First-principles data

cubic AlNiRuMn (F-43m, #216) by GGA-PBEsol -> heat of formation -0.3 eV per atom
monoclinic ordered Sn0.5Ge0.5Pb3Se4 (Cm, #8) by rVV10 -> heat of formation -0.3 eV per atom
hexagonal ordered Ta0.875Nb0.125N (P-6m2, #187) by HSE06 -> heat of formation -1.2 eV per atom
orthorhombic Au3Yb (Pmmn, #59) by BEEF-vdW (remark: doubtful: it includes the strain energy of another functional's geometry) -> heat of formation -0.7 eV per atom
triclinic ordered Ba0.5Sr1.5InGaO5 (P1, #1) by MACE-MPA-0 (machine-learned potential) -> heat of formation -2.4 eV per atom
orthorhombic ordered Cs0.5Rb0.5SrCl3 (Cmmm, #65) by HSE06 -> heat of formation -2.4 eV per atom
orthorhombic Hf3MgN (Cmcm, #63) by GGA-PBEsol -> heat of formation -0.7 eV per atom
monoclinic Mo3Ta3CN5 (P2, #3) by PET-OMAD-S (machine-learned potential) -> heat of formation -0.9 eV per atom
orthorhombic ordered KHfBr2.5Cl0.5 (Amm2, #38) by r²SCAN -> heat of formation -1.5 eV per atom
tetragonal Co2RhHf3 (P4/mmm, #123) by N12 (remark: doubtful: it includes the strain energy of another functional's geometry) -> heat of formation -0.5 eV per atom
cubic In4Co (Pm-3m, #221) by RPA@r2SCAN -> heat of formation 0.1 eV per atom
orthorhombic ordered Cs0.75K0.25ScTe2 (Imm2, #44) by PET-OMat-S (machine-learned potential) -> heat of formation -1.2 eV per atom